First-principles data

## InGaZnO4 (amorphous), O atom (bonded to 1 Ga and 3 Zn; 2.96 Å from the defect) at an O vacancy holding one H (charge +1; as H on metal; the missing O was bonded to 2 In, 1 Ga and 1 Zn; nearest metals Ga at 1.7 Å, In at 2.4 Å, Zn at 2.6 Å, In at 2.8 Å and Zn at 3.2 Å)
LAK on r2SCAN geometries results
remark: such values missed their lab check; a learned potential made the glass
quadrupole coupling C_Q of ¹⁷O: -3.84 MHz